Computed values

RPBE predicts that a sheet of Bi2BrICl4 has a hole mass (harmonic mean over directions) of 2.891 m_e.

DFT-LDA predicts that ordered Ga0.25Al0.75BN2 (Pmm2, #25) (remark: doubtful) has a hole mass (harmonic mean over directions) of 0.822 m_e.

Experiment gives LaCl3 (P63/m) a static permittivity of 9.56 (hexagonal, single crystal, along c, 82 K, IR reststrahlen reflection fit). DFT (PBE) gives hexagonal LaCl3 (P63/m) a static dielectric constant of 10.2.

DFT (PBEsol) predicts that WMo2N3 (P-3m1, #164) (biaxially strained by +3% in the (0001) plane) has a volume of 10.3 Å³/atom.